Simulation summary

Q: What does r²SCAN+rVV10//rev-vdW-DF2 give for the reaction CoCp2* → Co(cyclo[CCHCHCHCH])(Cp)* + H* on Co/Si-terminated CoSi(100) precovered with 3.8 I per nm² (1.56 nm² cell) (remark: the same calculation in rev-vdW-DF2 missed its lab check on clean surfaces' barriers; the search may have missed a lower arrangement of the layer; the slab's lower magnetic state isn't used)?
A: The activation barrier from the adsorbed reactant is 0.25 eV and the energy of the transition state less that on the clean surface, both relative to the gas is -0.77 eV.

Q: What does RPBE//r²SCAN+rVV10 give for the etch step (*N)2(*NH)Si(NH2) + HF(g) + NH3(g) → (*N)2(*NH)SiF + NH3(g) + NH3(g) (HF replacing NH2, with NH3 as the proton's relay) on a-Si3N4 surface model with 4.3 NH2 sites and 4.3 NH sites per nm² (at the Si that starts bonded to N at 1.71, N at 1.71, N at 1.81 and N at 1.85 Å, whose 1.71 Å bond breaks, 1.16 nm² cell) (remark: not checked against measurements; a proton is already shared or passed in the adsorbed state; one patch of a glass that a learned potential made; one site of one small amorphous model; the surface is metastable, as it has a lower form)?
A: The co-adsorption energy of both molecules before reaction (negative if bound) is -0.92 eV.

Q: What does PBEsol on HSE06 geometries give for a defect pair of a zirconium-on-aluminum substitution and a hydrogen interstitial in aluminium nitride (AlN) (charge -1, spin 1/2, about Cs symmetry, nucleus: H with 2 Al at 1.77 to 1.78 Å and 1 Zr at 1.85 Å, part of the defect, 1.85 Å from the atom with the most spin)?
A: The isotropic ¹H hyperfine coupling a is -13.1 MHz, the axial ¹H hyperfine coupling b (A∥ = a + 2b) is -4.82 MHz and the net spin on the atom (in its Voronoi cell) is 0.061 electrons.

Q: What does transition-state theory on ωB97M-V//r²SCAN+rVV10 give for the etch step (*Si)2(*SiH)SiF + HF(g) + H2O(g) → (*Si)2SiF2 + *SiH2 + H2O(g) (HF breaking the Si-Si dimer bond, with H2O as the proton's relay) on Si(100)-(2×1), with one H on each dimer atom (1.18 nm² cell) (remark: r2SCAN+rVV10 missed its lab check on barriers)?
A: The log10 of the rate constant of crossing the barrier in s⁻¹ (from the adsorbed state, 25 °C) is -8.0 and the log10 of the rate constant of crossing the barrier in s⁻¹ (from the adsorbed state, 250 °C) is 0.3.